First-principles data

Crystal & Symmetry & System & Functional & Remark & Result \\
\hline
γ-CsPbI3 & Pnma & -2.4% uniaxial strain along [100] & r2SCAN0 & - & calculated band gap 4.11 eV \\
MnRh$_{4}$ & I4/m, tetragonal & - & r²SCAN & not the ground state & density 11.25 g/cm³; mean distance to the nearest neighbour 2.667 Å; lattice constant a 6.000 Å; lattice constant c 3.825 Å; mean distance from the Mn site to its 12 nearest neighbours 2.693 Å \\
Fe$_{4}$Cu$_{5}$ & I4/mmm, tetragonal & - & r²SCAN & - & transverse speed of sound in a polycrystal 2.355 km/s; elastic Debye temperature 347.1 K \\
In$_{3}$Te$_{4}$ & R$\bar{3}$m, rhombohedral & uniaxial strain ∥ [1$\bar{1}$00]: +1.5% & r2SCAN+D3(BJ) & without LO-TO splitting & top optical phonon 157 cm-1 \\
Li$_{2}$TlGaTe$_{4}$ & I$\bar{4}$, tetragonal & uniaxial strain ∥ [001]: -1% & HSE & - & calculated band gap 1.66 eV \\
Cu$_{2}$PtNi & Pmmm, orthorhombic & - & PBEsol+DMFT & - & calculated band gap 0.00 eV \\
Mg$_{3}$MoN$_{4}$ & Pmn2$_{1}$, orthorhombic & - & HSE & - & calculated band gap 4.34 eV \\
SrCaMgS$_{3}$ & C2/c, monoclinic & - & GGA-PBEsol & - & volume 22.2 Å³/atom \\